Formula, Space group, System, Functional, Result
PdBe5, F-43m, "(111) facet, terminated by Be over Be and Pd and, on the other side, terminated by 3 Be over Pd", r²SCAN, "average surface energy of the two slab faces 2.26 J m-2; average of the principal surface stresses (mean of both faces, tension positive) 1.1 N/m"
Ni4Sn3Sb, Pmm2, "(011) facet, terminated by Sn over 2 Ni, Sn and Sb and, on the other side, terminated by Sn over 2 Ni and Sb", r²SCAN, "average surface energy of the two slab faces 1.40 J m-2; average of the principal surface stresses (mean of both faces, tension positive) 1.1 N/m"
Mo3P, I-42m, "(101) facet, terminated by 2 P over Mo and, on the other side, terminated by Mo over Mo and Mo", r²SCAN, "average surface energy of the two slab faces 2.55 J m-2; average of the principal surface stresses (mean of both faces, tension positive) 2.5 N/m"
Ba2NiO4, I4/mmm, "(101) facet, terminated by NiO over O and, on the other side, terminated by O over Ba", r²SCAN, "average surface energy of the two slab faces 0.93 J m-2; average of the principal surface stresses (mean of both faces, tension positive) -1.0 N/m"
YHfAu4, P4/mmm, "(100) facet, terminated by YAu2 over HfAu2 and, on the other side, terminated by HfAu2 over YAu2", r²SCAN, "average surface energy of the two slab faces 1.76 J m-2; average of the principal surface stresses (mean of both faces, tension positive) 0.6 N/m"
La5AuSe4, Immm, "(001) facet, terminated by LaSe over LaSe, LaSe and LaAu and, on the other side, terminated by LaSe over LaAu", r2SCAN+rVV10, "average surface energy of the two slab faces 1.08 J m-2; average of the principal surface stresses (mean of both faces, tension positive) 0.8 N/m"
Nb6Zn7, R-3m, "(10-11) facet, terminated by half a layer of Nb over 2 Zn and, on the other side, terminated by half a layer of Nb over Nb and Zn", r²SCAN, "average surface energy of the two slab faces 2.21 J m-2; average of the principal surface stresses (mean of both faces, tension positive) 1.8 N/m"
Sc3GeS2, Immm, "(011) surface, ending in S over Sc and S and, on the other side, ending in Sc over Ge", r²SCAN, "average surface energy of the two slab faces 1.22 J m-2; average of the principal surface stresses (mean of both faces, tension positive) 0.8 N/m"
BeCdSn2As4, I-4, "(101) facet, terminated by half a layer of Cd over As", r2SCAN+rVV10, "average surface energy of the two slab faces 0.90 J m-2; average of the principal surface stresses (mean of both faces, tension positive) 1.2 N/m"
Sc5Ir4Si10, P4/mbm, "(100) facet, terminated by Si over Ir and ScSi2 and, on the other side, terminated by Sc over Si", r²SCAN, "average surface energy of the two slab faces 1.74 J m-2; average of the principal surface stresses (mean of both faces, tension positive) 1.5 N/m"
BaNiSn2Ge, I4mm, "(112) facet, terminated by Ni over BaSn2 and, on the other side, terminated by Ge over BaSn2", r²SCAN, "average surface energy of the two slab faces 0.67 J m-2; average of the principal surface stresses (mean of both faces, tension positive) 0.7 N/m"
BaRh2GeP, I4mm, "(101) facet, terminated by P over Rh and, on the other side, terminated by Ge over Rh", r²SCAN, "average surface energy of the two slab faces 1.17 J m-2; average of the principal surface stresses (mean of both faces, tension positive) 0.9 N/m"
cubic quadruple perovskite LaMn7O12, -, "(100) facet, terminated by 2 O over 2 O and 4 Mn and, on the other side, terminated by LaMn3O4 over 2 O", r²SCAN, "average surface energy of the two slab faces 1.48 J m-2; average of the principal surface stresses (mean of both faces, tension positive) 2.3 N/m"
chalcopyrite MgSnP2, -, "(101) facet, terminated by half a layer of P over Mg, P and Sn", r²SCAN, "average surface energy of the two slab faces 0.88 J m-2; unoccupied surface-state position below the conduction band edge 0.61 eV; average of the principal surface stresses (mean of both faces, tension positive) 2.0 N/m"
ScMgAu2Si2, P-6m2, "(0001) facet, terminated by Au over Si and, on the other side, terminated by Mg over Au", r²SCAN, "average surface energy of the two slab faces 1.01 J m-2; average of the principal surface stresses (mean of both faces, tension positive) -1.1 N/m"
Ag3InGa2Se6, I-4, "(103) surface, ending in 3 Ag over Se and, on the other side, ending in 3 Se over In2Ga", r2SCAN+rVV10, "average surface energy of the two slab faces 0.48 J m-2; average of the principal surface stresses (mean of both faces, tension positive) 0.1 N/m"
Eu8In3, P-1, "(001) surface, ending in 2 Eu over Eu and, on the other side, ending in 3 Eu over In", r²SCAN, "average surface energy of the two slab faces 0.60 J m-2; average of the principal surface stresses (mean of both faces, tension positive) 0.5 N/m"
Ba3CaRuO6, R-3c, "(01-12) facet, terminated by O over BaCa and, on the other side, terminated by O over Ba", r²SCAN, "average surface energy of the two slab faces 1.03 J m-2; average of the principal surface stresses (mean of both faces, tension positive) 0.5 N/m"
Zr2Ni2InSb, I-42d, "(101) surface, ending in Ni over ZrSb and, on the other side, ending in ZrSb over Ni", r²SCAN, "average surface energy of the two slab faces 1.95 J m-2; height of occupied surface states above the valence-band maximum (VBM) 0.30 eV; average of the principal surface stresses (mean of both faces, tension positive) 0.8 N/m"
Sc6FeTe2, P-62m, "(11-20) surface, ending in Sc over 2 Sc and, on the other side, ending in Sc over 2 Sc and FeTe2", r²SCAN, "average surface energy of the two slab faces 0.97 J m-2; average of the principal surface stresses (mean of both faces, tension positive) 0.4 N/m"
ordered In0.25Al0.75P, P-43m, "(110) facet, terminated by InAlP2 over P and, on the other side, terminated by P over 2 Al", r²SCAN, "average surface energy of the two slab faces 0.94 J m-2; unoccupied surface-state position below the conduction band edge 0.47 eV; average of the principal surface stresses (mean of both faces, tension positive) 0.6 N/m"
Sc4HfAg3, P4/mmm, "(001) facet, terminated by Ag over Sc, Ag and Sc and, on the other side, terminated by Sc over Hf", r²SCAN, "average surface energy of the two slab faces 1.25 J m-2; average of the principal surface stresses (mean of both faces, tension positive) 1.0 N/m"
NiSi2P3, Imm2, "(031) facet, terminated by P over 2 P and, on the other side, terminated by NiSi2 over 2 P", r²SCAN, "average surface energy of the two slab faces 0.96 J m-2; average of the principal surface stresses (mean of both faces, tension positive) 0.5 N/m"
Fe6GaSi, P4/mmm, "(101) facet, terminated by half a layer of Fe over 2 Fe, 2 Fe and GaSi and, on the other side, terminated by half a layer of Fe over GaSi, 2 Fe and 2 Fe", r²SCAN, "average surface energy of the two slab faces 2.29 J m-2; average of the principal surface stresses (mean of both faces, tension positive) 2.1 N/m"
YPd2Si2, I4/mmm, "(001) facet, terminated by half a layer of Si over Y and, on the other side, terminated by half a layer of Si over 2 Pd", r²SCAN, "average surface energy of the two slab faces 1.62 J m-2; average of the principal surface stresses (mean of both faces, tension positive) 1.3 N/m"
CoNi3, R-3m, "(10-11) facet, terminated by Ni over Ni and Co and, on the other side, terminated by Ni over Co", r²SCAN, "average surface energy of the two slab faces 2.48 J m-2; average of the principal surface stresses (mean of both faces, tension positive) 2.0 N/m"
BaNi3V2O8(OH)2, R-3m, "(01-15) facet, terminated by half a layer of Ni over 2 O and OH and, on the other side, terminated by half a layer of Ni over 2 O and O", r2SCAN+U, "average surface energy of the two slab faces 0.77 J m-2; unoccupied surface-state position below the conduction band edge 0.68 eV; average of the principal surface stresses (mean of both faces, tension positive) 0.3 N/m"
Nb5Si3, P63/mcm, "(10-11) facet, terminated by Si over Nb and, on the other side, terminated by 2 Nb over Si", r²SCAN, "average surface energy of the two slab faces 2.37 J m-2; average of the principal surface stresses (mean of both faces, tension positive) 1.4 N/m"
Rh2Al5, P63/mmc, "(10-10) facet, terminated by 2 Al over Al and, on the other side, terminated by Al over 2 Rh", r²SCAN, "average surface energy of the two slab faces 1.63 J m-2; average of the principal surface stresses (mean of both faces, tension positive) 2.1 N/m"
TaNb11, Immm, "(011) facet, terminated by Nb over Nb, Nb, Nb, Nb, Nb and Ta and, on the other side, terminated by Nb over Nb, Nb, Nb, Nb and Ta", r²SCAN, "average surface energy of the two slab faces 2.55 J m-2; average of the principal surface stresses (mean of both faces, tension positive) 1.7 N/m"
RbCaBr3, Pnma, "(010) surface, ending in RbBr over Br and, on the other side, ending in Br over Ca", r2SCAN+rVV10, "average surface energy of the two slab faces 0.30 J m-2; average of the principal surface stresses (mean of both faces, tension positive) 0.3 N/m"
SrIn2Se4, Fddd, "(011) facet, terminated by 4 Se over In, In and 2 Sr and, on the other side, terminated by 4 Se over In, In and Sr", r2SCAN+rVV10, "average surface energy of the two slab faces 0.44 J m-2; height of occupied surface states above the valence-band maximum (VBM) 0.15 eV; average of the principal surface stresses (mean of both faces, tension positive) 0.6 N/m"